DFT results

We ran DFT (PBEsol) on a ruthenium-on-iron substitution (Ru$_{Fe}$) in RhFe$_{4}$Ta in F-43m (on 1 of 16 sublattice sites) and found that its lattice constant a is 6.650 Å, its mean distance between the dopant and its 6 nearest neighbours is 2.397 Å and its change in average atomic volume is 1.344 %.

We ran r2SCAN meta-GGA on Ga substituting for Ge in CuTiGe in I4/mmm (1 in 18) and found that its lattice constant a is 3.635 Å, its cell parameter along the c axis is 13.13 Å, its mean distance between the dopant and its 9 nearest neighbours is 2.579 Å and its change in average atomic volume is 0.069 %.

We ran r2SCAN meta-GGA on a lead-on-thallium substitution (Pb$_{Tl}$) in TlKSe$_{2}$ in I4/mcm (on 1 of 8 sublattice sites) and found that its lattice constant a is 8.148 Å, its cell parameter along the c axis is 7.151 Å, its mean distance between the dopant and its 4 nearest neighbours is 2.817 Å and its change in average atomic volume is 0.351 %.

When ZnRu$_{2}$W in Fm-3m is calculated with r2SCAN meta-GGA, the lattice constant a is 6.077 Å, the volumetric mass density is 13.36 g/cc, the ⟨d$_{NN}$⟩ is 2.632 Å and the separation of the closest pair of atoms is 2.632 Å.